Simulation summary

Si(111) with a monolayer of hydrogen (one H bound to each top Si), reaction Si-H* + MgCp2 → Si-Mg(C5H5)* + CpH (ligand exchange on a hydrogen-ended surface), lateral cell size 1.15 nm²; r²SCAN+rVV10 (remark: not checked against measurements); activation barrier (from the adsorbed state): 1.47 eV; transition-state energy (relative to the separated reactants): 1.10 eV; reverse barrier (from the adsorbed products): 0.78 eV; overall barrier (largest rise from any state to a later one, desorption included): 1.47 eV
amorphous Si3N4 with 4.3×10¹⁴ cm⁻² NH2 and 4.3×10¹⁴ cm⁻² NH, reaction PhSH → SPh* + H* (by S-H scission, opening one of the surface's Si-N bonds; PhSH = benzenethiol), slab cell with a surface area of 1.16 nm²; HSE06-D3(BJ)//r²SCAN+rVV10 (remark: r2SCAN+rVV10 missed its lab check on barriers; a lower path may exist; its edge-sharing tetrahedra may be unusually reactive; one patch of a glass that a learned potential made; the slab has a lower form); activation barrier (from the adsorbed state): 0.70 eV; transition-state energy (relative to the separated reactants): -0.27 eV
H-capped germanium (100)-(2×1) surface, one H on each atom of the dimers, reaction SiH3Me → SiH2Me* + H* (SiH3Me = methylsilane), slab cell with a surface area of 1.28 nm²; rev-vdW-DF2//r²SCAN+rVV10 (remark: r2SCAN+rVV10 missed its lab check on barriers); activation barrier (from the adsorbed state): 1.64 eV; transition-state energy (relative to the separated reactants): 1.40 eV
hydroxylated wurtzite ZnO(0001) with 5.6×10¹⁴ cm⁻² bridging OH groups, reaction O-H* + InEt3 → O-InEt2* + C2H6 (first ligand exchange), lateral cell area of 1.08 nm²; RPBE//r²SCAN+rVV10 (remark: r2SCAN+rVV10 missed its lab check on barriers; the polar slab has an unscreened field); activation barrier (from an intermediate): 1.01 eV; transition-state energy (relative to the separated reactants): 0.52 eV; reverse barrier (from the adsorbed products): 1.21 eV
otherwise H-covered Si(001)-2×1, with its top two layers of Ge, reaction Cl* + H* → HCl(g) (recombinative desorption) at neighbouring atoms of two dimers in one row (Ge-Cl and Ge-H), lateral cell area of 2.36 nm²; rev-vdW-DF2//r²SCAN+rVV10 (remark: r2SCAN+rVV10 missed its lab check on barriers; the saddle may be that of another motion); activation barrier: 1.69 eV; reverse barrier (from the adsorbed products): 0.02 eV; overall barrier (largest rise from any state to a later one, desorption included): 1.99 eV
(2×4) mixed-dimer phase of the bare InP(001) surface, reaction Al(CH3)3(g) → Al(CH3)2* + CH3* (dissociative adsorption; Al(CH3)2 goes to the P atom and CH3 to the In atom) at the two atoms of one dimer (bare In and bare P), lateral cell area of 2.77 nm²; HSE06-D3(BJ)//r²SCAN+rVV10 (remark: r2SCAN+rVV10 missed its lab check on barriers); activation barrier (from the adsorbed state): 0.07 eV; transition-state energy (relative to the separated reactants): -1.19 eV; reverse barrier: 0.01 eV
a-SiO2 with an OH site density of 4.1 sites/nm², reaction O-H* + Hf(OiPr)4 → O-Hf(OiPr)3* + iPrOH (Hf(OiPr)4 = tetraisopropoxohafnium) at a full inhibitor layer of bis(dimethylamino)dimethylsilane (bound by SiMe2(NMe2)2 + H* → SiC4H12N* + C2H7N; 2.1 per nm²), less one molecule per cell,, slab cell with a surface area of 1.45 nm²; optB88-vdW//r²SCAN+rVV10 (remark: not checked against measurements; an unconfirmed saddle; crowded by its periodic images; one patch of a glass that a learned potential made; the reference layer relaxed to a lower form; the slab has a lower form); activation barrier (from the adsorbed state): 0.25 eV
clean Si(001)-2×1 having a lone antimony atom in the subsurface position just under the site, reaction SiH3CH3(g) → SiH2CH3* + H* (dissociative adsorption) at the two atoms of one dimer (bare Si and bare Si), lateral cell area of 2.36 nm²; HSE06-D3(BJ)//r²SCAN+rVV10 (remark: r2SCAN+rVV10 missed its lab check on barriers; its electronic state is in doubt); activation barrier (from the adsorbed state): 0.38 eV; transition-state energy (relative to the separated reactants): -0.36 eV; reverse barrier: 1.94 eV